First-principles data

compound	system	method	remark	¹⁷O C_Q [MHz]
reduced-density amorphous InGaZnO4 (ρ = 4.75 g cm⁻³)	O atom (bonded to 1 Ga and 2 Zn; 3.71 Å from the defect) at an O vacancy (charge 0; the missing O was bonded to 1 In, 1 Ga and 1 Zn; nearest metals In at 1.5 Å, Zn at 1.7 Å, Ga at 2.7 Å, Zn at 2.9 Å and Zn at 3.5 Å)	HSE06 on r²SCAN geometries	such values missed their lab check; a learned potential made the glass; includes a lasting rearrangement of the glass	5.01